| Compound | Space group | System | Theory | Result |
|---|---|---|---|---|
| Mo2S3Se | - | P substituting for S (site 2 of 3) in a sheet, 16.7% P | DFT (r2SCAN) | out-of-plane distance between the outermost atoms 3.245 angstrom; avg. dopant–NN distance (3 neighbors) 2.392 angstrom; change in the in-plane area per atom 2.137 % |
| PtNiGeSi | P4mm | (110) surface, 7.1 Å film | DFT (PBEsol) | surface energy 0.83 J m-2 |